amorphous SiO₂ slab with 2.1 –OSiMe3/nm² and 2.1 OH/nm² on its surface, surface C atom (bonded to 3 H, and to C of the adsorbate; 1.6 Å below the adsorbate-free surface's top heavy atom) beside reacted 3-hexyne (turned into C7H13 (with CH3 from the slab, on Si)), 0.69 nm⁻² coverage
functional: HSE06 ΔSCF on r2SCAN+rVV10 geometries
remark: its lab check passed, but had no case like this; one small patch, and a learned potential made the glass; the surface is metastable, as it has a lower form; other products may be lower
binding energy E_b of the carbon 1s level with respect to the vacuum level of the surface without adsorbates (calibrated to one measured line): 289.34 eV

gaseous MgCp(vinyl)⁺, doublet, cation of: (cyclopentadienyl)(vinyl)magnesium
functional: ωB97X-D3(BJ)
minimum Mg–C distance between central atom and ligand: 2.235 Å
max. central atom-ligand distance d(Mg-C): 2.263 Å
C–Mg–Cp(centroid): 178 degrees

the reaction TiCpCl3* → TiCpCl2* + Cl* on Si-terminated C54-TiSi2(111) precovered with 3.3 (Cp) per nm², 1.82 nm² cell
functional: harmonic transition-state theory on rev-vdW-DF2
remark: this method missed its lab check on clean surfaces' barriers; only an estimate, as no saddle converged; may be too fast, as any rise to the separated fragments isn't counted
log10 of the forward rate constant in s⁻¹ at 200 °C: 0.8
log10 of the forward rate constant in s⁻¹ at 300 °C: 2.9
log10 of the forward rate constant in s⁻¹ at 400 °C: 4.4
log10 of the reactive uptake coefficient at 300 °C, excluding site blocking by the layer: -9.1

hydroxylated β-Ga2O3(010), with 5.8 terminal OH and 5.8 bridging OH per nm², reaction O-H* + GaMe2Cl → O-GaMeCl* + CH4 (first ligand exchange), 1.37 nm² cell
functional: HSE06-D3(BJ)//r2SCAN+rVV10
remark: r2SCAN+rVV10 missed its lab check on barriers; a lower path may exist
transition-state energy relative to the adsorbed state: 1.38 eV
transition-state energy relative to the separated reactants: -0.22 eV
backward barrier from the adsorbed products: 1.44 eV

single C atom adsorbed on monolayer 1T-ZrS₂
functional: HSE06+D3(BJ)//r2SCAN+rVV10
remark: not checked against measurements; the adatom is metastable, as it's lower once it enters or rearranges the surface
ΔE_ads from the free atom (negative = exothermic): -4.056 eV

Si2N2O in Cmc21, B on Si's site, net spin 1 μB at charge 0 and 0 μB at charge -1
functional: HISS
remark: such values missed their lab check
vertical emission energy for radiative electron capture at charge state 0: 4.61 eV
vertical excitation energy from the defect level to the CBM, initial charge state -1: 6.96 eV
vertical photoluminescence energy for hole capture at charge -1: 0.47 eV
E_abs for hole photoemission to the valence band from q = 0 (vertical): 2.82 eV

rock-salt MgO, gallium–lithium complex (Ga_Mg–Li_Mg), charge 0, atom: O with 1 Ga at 1.99 Å, 4 Mg at 2.06 to 2.17 Å and 1 Li at 2.19 Å, 2.0 Å from the defect
functional: HSE06 ΔSCF on r2SCAN geometries
remark: such values missed their lab check
O 1s BE shift vs. pristine crystal: 0.10 eV

gaseous As(NEt2)2(OH), name: bis(diethylamino)(hydroxy)arsine
functional: G0W0@ωB97X-D3(BJ)//ωB97X-D3(BJ)
ionisation energy of occupied level 19, counted from the highest, degenerate levels grouped: 18.1 eV
ionisation energy of occupied level 20, counted from the highest, degenerate levels grouped: 18.9 eV

ZrN(100)-supported Re_6 cluster (bare support), adsorbed without reacting with the surface
functional: r2SCAN+rVV10
remark: this method missed its lab check; the program warned about an electronic state; the flat form isn't level
E(heaped or upright) − E(flat-lying): -0.76 eV

gas-phase dissociative electron attachment e⁻ + V(OH)(OEt)3 → V(OH)(OEt)2⁻ + OEt
functional: ωB97M-V//ωB97X-D3(BJ)
remark: not checked against measurements; a structure keeps a stray imaginary mode
thermochemical threshold at 0 K: 2.47 eV

fluorinated rutile SnO₂(110) (9.3 F/nm²), reaction Sn(tfac)2* + F* + Htfac(g) → Sn(tfac)3* + HF(g) (tfac = trifluoroacetylacetonate) at a top Sn atom (originally bonded to 5 O and 1 F), 1.29 nm² surface cell
functional: r2SCAN+rVV10
remark: not checked against measurements; a state may be metastable; crowded by its periodic images; sensitive to the slab's thickness
reaction energy of the ligand's uptake: -0.08 eV

TiO₂(101) (anatase, clean surface), O atom (bonded to Mo) of intact adsorbed MoOCl4, 0.86 nm⁻² coverage
functional: HSE06 ΔSCF on r2SCAN+rVV10 geometries
remark: its lab check passed, but had no case like this; partly dissociated, with a bond stretched by over 18%; at best metastable, as a reacted form is lower
binding energy E_b of the oxygen 1s level with respect to the vacuum level of the surface without adsorbates (calibrated to one measured line): 537.40 eV
O 1s chemical shift referenced to the substrate's own O 1s line: 1.75 eV